1. monoclinic HfO2 (space group No. 14), Lu(Hf) center, charge 0, spin 1/2, about C1 symmetry, nucleus: O with 2 Hf at 2.11 to 2.21 Å and 1 Lu at 2.25 Å, with the most spin: r2SCAN on HSE06 geometries (remark: a lower, rearranged state exists; in a test radical the isotropic part was over 25% off the all-electron value) isotropic hyperfine parameter a for ¹⁷O -74.7 MHz, ¹⁷O anisotropic hfi parameter (A∥ − a)/2 -95.8 MHz
2. α-Al2O3 (space group No. 167), Be(Al) center, charge +2, spin 3/2, about C3 symmetry, nucleus: O with 3 Al at 1.89 to 2.00 Å, with the most spin, mean of 3 alike: PBEsol on HSE06 geometries isotropic hyperfine parameter a for ¹⁷O -8.88 MHz, ¹⁷O anisotropic hfi parameter (A∥ − a)/2 -28.0 MHz, electric quadrupole interaction constant eQV_zz/h of O-17 -7.57 MHz, ∫(ρ↑ − ρ↓) dV over the atom's Voronoi cell 0.598 electrons
3. HfZrO4 (space group No. 7), (Al(Zr) + W(Hf)) complex, polar orthorhombic phase, Hf and Zr in alternate (001) planes, charge -3, spin 1, about C1 symmetry, nucleus: O with 1 Hf at 2.10 Å, 1 W at 2.11 Å and 2 Zr at 2.14 to 2.20 Å, 2.11 Å from the atom with the most spin: DD-PBE0 on HSE06 geometries isotropic hyperfine parameter a for ¹⁷O 0.39 MHz, ¹⁷O anisotropic hfi parameter (A∥ − a)/2 2.65 MHz, electric quadrupole interaction constant eQV_zz/h of O-17 -1.50 MHz, ∫(ρ↑ − ρ↓) dV over the atom's Voronoi cell 0.063 electrons
4. monoclinic ZrO2, (Al(Zr) + H(i)) complex, charge +1, spin 1/2, about C1 symmetry, nucleus: O with 3 Zr at 2.05 to 2.17 Å, 2.67 Å from the atom with the most spin: r2SCAN on HSE06 geometries (remark: a lower, rearranged state exists; in a test radical the isotropic part was over 25% off the all-electron value) isotropic hyperfine parameter a for ¹⁷O -12.8 MHz, ¹⁷O anisotropic hfi parameter (A∥ − a)/2 -12.9 MHz
5. beta-Ga2O3 (space group C2/m), K on Ga's site, charge +1, spin 3/2, on the Ga site with 4 O at a mean 1.84 Å, about C1 symmetry, nucleus: O with 2 Ga at 1.87 to 1.94 Å and 1 K at 2.35 Å, 3.84 Å from the atom with the most spin: HSE06 (remark: a lower, rearranged state exists) isotropic hyperfine parameter a for ¹⁷O -24.6 MHz, ¹⁷O anisotropic hfi parameter (A∥ − a)/2 -38.3 MHz, electric quadrupole interaction constant eQV_zz/h of O-17 -12.0 MHz, EFG asymmetry (Vxx − Vyy)/Vzz 0.84, ∫(ρ↑ − ρ↓) dV over the atom's Voronoi cell 0.747 electrons, s contribution to the site's PAW-sphere spin magnetisation 0.014 electrons
6. bixbyite In2O3 (space group Ia-3), Mg on In's site next to Sn on In's site, charge +1, spin 1/2, on the In site with 6 O at a mean 2.18 Å and the In site with 6 O at a mean 2.19 Å, about C1 symmetry, nucleus: O with 1 Mg at 2.09 Å and 3 In at 2.20 to 2.25 Å, 2.55 Å from the atom with the most spin: DD-PBE0 on HSE06 geometries isotropic hyperfine parameter a for ¹⁷O -28.1 MHz, ¹⁷O anisotropic hfi parameter (A∥ − a)/2 -26.5 MHz, electric quadrupole interaction constant eQV_zz/h of O-17 -2.00 MHz, ∫(ρ↑ − ρ↓) dV over the atom's Voronoi cell 0.158 electrons